Computed values

According to DFT (LDA), AlGa2Se3 (P-1) has a hole conductivity effective mass (directional harmonic mean) of 0.241 mₑ and a formation energy referenced to the R-3m phases of GaSe and AlSe of -9.723 meV atom⁻¹.
At the rev-vdW-DF2 level, WMoSTeSe2 (Cm) shows a hole conductivity effective mass (directional harmonic mean) of 1.392 mₑ and a formation energy referenced to the Pm phases of WMoSSe3 and WMoSTe3 of 2.485 meV atom⁻¹.
At the DFT-PBEsol level, NaLiMgTe2 (Cm) shows a hole conductivity effective mass (directional harmonic mean) of 0.604 mₑ, a Hill shear modulus of 13.05 GPa, an E_VRH of 33.28 GPa, a Poisson's ratio (Voigt–Reuss–Hill average) of 0.276, a polycrystalline P-wave velocity of 3.358 km/s and an aggregate shear-wave velocity VS of 1.869 km/s.
According to hybrid DFT (HSE06), RbLiH2BrCl3 (P1) (remark: doubtful) has a hole conductivity effective mass (directional harmonic mean) of 2.474 mₑ.
At the DFT (r2SCAN) level, Na3Sr3AsSb2 (P-62m) shows a hole conductivity effective mass (directional harmonic mean) of 0.290 mₑ.
According to DFT (r2SCAN), Mg4Ga2BiSbN8 (Pm) (remark: doubtful) has a hole conductivity effective mass (directional harmonic mean) of 1.621 mₑ.
According to DFT-PBEsol, BaPb4TeS4 (Imm2) has a hole conductivity effective mass (directional harmonic mean) of 0.136 mₑ.
According to DFT-PBEsol, KNaPdS2 (Cmc21) (remark: doubtful) has a hole conductivity effective mass (directional harmonic mean) of 2.184 mₑ.
At the DFT-PBEsol level, Na5BrI4 (I4/mmm) shows a hole conductivity effective mass (directional harmonic mean) of 0.910 mₑ, a Hill shear modulus of 9.57 GPa, an E_VRH of 24.30 GPa, a c11 of 29.66 GPa and a c12 of 15.06 GPa.
At the r²SCAN+SOC level, Fr2ScAgCl6 (Fm-3m) shows a hole conductivity effective mass (directional harmonic mean) of 1.032 mₑ.
According to r²SCAN+D3(BJ)-ATM, Cu2ZrF8 (I422) (remark: doubtful) has a hole conductivity effective mass (directional harmonic mean) of 6.846 mₑ.
According to PBEsol+D3, K3CdH5 (I4/mcm) has a hole conductivity effective mass (directional harmonic mean) of 1.843 mₑ.